First-principles data

formula & symmetry & functional & average DOS within approximately ±0.4 eV of the Fermi level [states/eV per atom] \\
\hline
Ir5Ni & P4/mmm & rVV10 & 1.097 \\
Ga3NSb2 & F222 & DFT-LDA & 0.262 \\